Simulation summary

bare (010) face of beta-Ga$_2$O$_3$, surface Ga atom (bonded to 3 O, and to O of the adsorbate; 0.1 Å above the adsorbate-free surface's top heavy atom) beside intact adsorbed hexafluoroacetylacetone (enol), at a coverage of 0.73/nm²; PBEsol ΔSCF on r²SCAN+rVV10 geometries (remark: its lab check passed, but had no case like this; the surface is metastable, as it has a lower form; at best metastable, as a reacted form is lower; a bond of the surface opens); Ga 2p3/2 binding energy shift relative to the substrate peak: 0.48 eV
bare GaN(10-10), surface Ga atom (bonded to 3 N, and to C of the adsorbate; 0.1 Å below the adsorbate-free surface's top heavy atom) beside intact adsorbed acetylacetone (enol), coverage 1.01 per nm²; r²SCAN ΔSCF on r²SCAN+rVV10 geometries (remark: its lab check passed, but had no case like this; at best metastable, as a reacted form is lower); Ga 2p3/2 binding energy shift relative to the substrate peak: 0.46 eV; Ga 2p3/2 BE shift from the substrate line (initial-state part only): 0.49 eV; ΔBE_final(Ga 2p3/2) vs. substrate peak: -0.03 eV